DFT results

[LDA+U] trigonal MgCd2S3 (space group P-3m1, No. 164): static dielectric constant κ = 23
[r2SCAN] rhombohedral Cd4HgSSe4 (space group R3m, No. 160), (0001) in-plane biaxial strain of +1.6%: cell volume per atom = 29 Å³/atom
[HSE06] tetragonal CsRbAg2S2 (space group P4mm, No. 99): calculated bandgap energy = 1.7 eV
[LDA] hexagonal Ni6Ge2Si (space group P-62m, No. 189), +2% biaxial (0001) strain at constant perpendicular cell length: calculated bandgap energy = 0.0 eV
[GAM] tetragonal Ta2Ru (space group P4/mmm, No. 123): lowest optical phonon frequency at Γ (imaginary shown as negative) = 90.65 1/cm
[PBEsol] CaCuGa2Si (space group Imm2): polycrystalline P-wave velocity = 5.203 km s⁻¹, speed of sound (shear waves, polycrystal) = 2.971 km s⁻¹, Debye temperature ΘD from the average sound velocity = 380.0 K
[r2SCAN] half-Heusler ZrRhBi, +2% biaxial (001) strain at constant perpendicular cell length (remark: doubtful): mean electronic dielectric constant ε∞ = 18.11, orientationally averaged refractive index in the long-wavelength limit = 4.255
[MS-PBEl] hexagonal BAs (space group P63/mmc, No. 194): formation energy from the elements = 1.0 eV atom⁻¹